## the reaction HCOOH* → CHOH* + O* on Mo(321) precovered with 10.8 F per nm², 1.11 nm² cell
optB88-vdW//rev-vdW-DF2 results
remark: the same calculation in rev-vdW-DF2 missed its lab check on clean surfaces' barriers; any barrier to entering the layer is left out
apparent activation barrier, referenced to the gas-phase reactant: -0.39 eV

## the reaction Si3H8* → SiH3SiH2* + SiH3* on Si-terminated C54-TiSi2(111) precovered with 5.9 I per nm², 1.36 nm² cell
r2SCAN+rVV10//rev-vdW-DF2 results
remark: the same calculation in rev-vdW-DF2 missed its lab check on clean surfaces' barriers; the layer has a lower arrangement that the search missed; the layer rearranges into a higher form than its reference, and a lower one may exist
apparent activation barrier, referenced to the gas-phase reactant: 0.80 eV

## reaction SiHCl3* → SiHCl2* + Cl* on Si-terminated IrSi(011) (axes b < a < c) precovered with 7.6 Cl per nm², in-plane cell area 1.57 nm²
RPBE//rev-vdW-DF2 results
remark: the layer rearranges into a higher form than its reference, and a lower one may exist
apparent activation barrier, referenced to the gas-phase reactant: 3.50 eV

## the reaction Cu(dmap)2* → Cu(dmap)* + dmap* on Al-terminated θ-CuAl2(001) precovered with 10.9 O per nm², 1.83 nm² cell, dmap: 1-dimethylamino-2-propoxide
optB88-vdW//rev-vdW-DF2 results
remark: the same calculation in rev-vdW-DF2 missed its lab check on clean surfaces' barriers; the layer has a lower arrangement that the search missed; the surface itself rearranges; the layer rearranges into a higher form than its reference, and a lower one may exist
apparent activation barrier, referenced to the gas-phase reactant: -4.05 eV